{"formula": "C15 NbCr2", "case": "tin incorporated on the niobium sublattice, site fraction 1/8", "xc": "PBEsol", "near-Fermi-level density of states (DOS, window half-width ≈ 0.4 eV) [states/eV per atom]": 0.969}
{"formula": "Zr6B2CS3", "sg": "#2", "case": "neutral antisite carbon on the boron sublattice, supercell of 36 atoms", "xc": "PBEsol", "near-Fermi-level density of states (DOS, window half-width ≈ 0.4 eV) [states/eV per atom]": 0.333}